DFT results

Bi4V2O11 in Cm, No. 8 by r²SCAN (remark: signs depend on the cell's orientation) -> Pockels tensor component r23 2.12 pm/V, Pockels tensor component r13 -1.68 pm/V, Pockels tensor component r51 -0.41 pm/V, Pockels tensor component r53 0.40 pm/V
Ca4Bi6O13 in Amm2, No. 38 by r²SCAN (remark: signs depend on the cell's orientation) -> Pockels tensor component r51 -5.83 pm/V, Pockels tensor component r23 -1.16 pm/V, Pockels tensor component r33 -1.08 pm/V, Pockels tensor component r42 0.97 pm/V, Pockels tensor component r13 -0.20 pm/V
chalcopyrite BeSnP2 by r²SCAN (remark: signs depend on the cell's orientation) -> Pockels tensor component r63 -1.26 pm/V, Pockels tensor component r41 -0.82 pm/V
Ag2HgGeS4 in Pc, No. 7 by r²SCAN (remark: signs depend on the cell's orientation) -> Pockels tensor component r11 7.50 pm/V, Pockels tensor component r21 -5.37 pm/V, Pockels tensor component r23 5.14 pm/V, Pockels tensor component r13 -3.86 pm/V, Pockels tensor component r62 -3.65 pm/V, Pockels tensor component r42 3.62 pm/V
AgCdAlTe3 in Cm, No. 8 by r2SCAN and r2SCAN+rVV10 (remark: signs depend on the cell's orientation) -> Pockels tensor component r23 -1.75 pm/V, Pockels tensor component r51 1.61 pm/V, Pockels tensor component r42 -1.58 pm/V, Pockels tensor component r13 1.18 pm/V
ordered Mg0.5Zn0.5Se in R3m, No. 160 by r2SCAN and r2SCAN+rVV10 (remark: signs depend on the cell's orientation) -> Pockels tensor component r22 1.48 pm/V, Pockels tensor component r33 -1.21 pm/V, Pockels tensor component r13 0.90 pm/V, Pockels tensor component r51 0.69 pm/V
ordered BaSe1.5S0.5 in P1, No. 1 by r2SCAN and r2SCAN+rVV10 (remark: signs depend on the cell's orientation) -> Pockels tensor component r22 0.93 pm/V, Pockels tensor component r31 -0.70 pm/V, Pockels tensor component r11 -0.66 pm/V, Pockels tensor component r12 0.57 pm/V, Pockels tensor component r13 0.45 pm/V, Pockels tensor component r63 -0.42 pm/V
Au3InTiTe4 in P-43m, No. 215 by r2SCAN and r2SCAN+rVV10 (remark: signs depend on the cell's orientation) -> Pockels tensor component r41 0.93 pm/V
CdBeSe2 in Pmc21 by r²SCAN (remark: signs depend on the cell's orientation) -> Pockels tensor component r33 -2.34 pm/V, Pockels tensor component r23 1.61 pm/V, Pockels tensor component r42 1.20 pm/V, Pockels tensor component r51 0.81 pm/V, Pockels tensor component r13 0.28 pm/V
BaCu2GeS4 in P3_121, No. 152 by r²SCAN (remark: signs depend on the cell's orientation) -> Pockels tensor component r11 -0.57 pm/V, Pockels tensor component r41 -0.25 pm/V
Ba2As6O11 in P1 by r²SCAN (remark: signs depend on the cell's orientation) -> Pockels tensor component r13 -2.29 pm/V, Pockels tensor component r33 -2.23 pm/V, Pockels tensor component r11 0.65 pm/V, Pockels tensor component r62 0.61 pm/V, Pockels tensor component r61 0.45 pm/V, Pockels tensor component r63 0.37 pm/V
lisiguangite (BiCuPtS3) by r²SCAN (remark: signs depend on the cell's orientation) -> Pockels tensor component r63 3.76 pm/V, Pockels tensor component r52 2.61 pm/V, Pockels tensor component r41 1.69 pm/V